Calculations on a Zn atom (bonded to 4 O; 3.96 Å from the defect) at interstitial H (charge -1; as a hydroxyl; nearest metals Zn at 2.4 Å, In at 2.6 Å, In at 2.6 Å, In at 2.9 Å and Zn at 3.2 Å) in a-InGaZnO4 (low density, 4.75 g/cc) with HSE06 on r2SCAN geometries (remark: such values missed their lab check; a learned potential made the glass; it may ionize in a larger cell; metals trap two of the electrons, and in HSE06 such forms are almost never as stable as charge +1) yield a ⁶⁷Zn C_Q of 18.7 MHz.